Simulation summary

Q: What does r2SCAN meta-GGA give for Al substituting for Si at the (112)[1-10] symmetric tilt grain boundary in C11b MoSi2 (substituting on the most open Si site, one solute atom per 0.82 nm²) (remark: not checked against measurements)?
A: The segregation energy relative to a substitutional site in bulk MoSi2 (negative = favorable segregation) is -0.04 eV.

Q: What does RPBE give for P replacing Mo at the coincidence heterointerface of the tetragonal polymorph of MoSi2, (110) face, and the Ti-terminated (111) face of TiN (one solute per 0.71 nm² of interface, lattice-matched at 4:9 surface cells with a 0.1° twist, mismatch strain of 0.9% and 0.6% taken up by TiN) (remark: not checked against measurements; an idealized interface, with no sites tried inside the TiN)?
A: The solute segregation energy to the energetically preferred site from a substitutional site in bulk MoSi2 (negative if bound) is -3.47 eV.

Task: estimate the r2SCAN meta-GGA result for S substituting for Mo at the coincidence interface of tetragonal MoSi2(110) with Si-terminated 3C-SiC(111) (substituting on the most open Mo site, one solute atom per 0.71 nm², matched at 4:9 surface cells, rotated by 0.1°, SiC strained by -2% and -2.3%) (remark: not checked against measurements; an idealized interface, with no sites tried inside the SiC; the solute relaxes over 1 Å off that site).
Answer: segregation energy relative to a substitutional site in bulk MoSi2 (negative = favorable segregation) -4.19 eV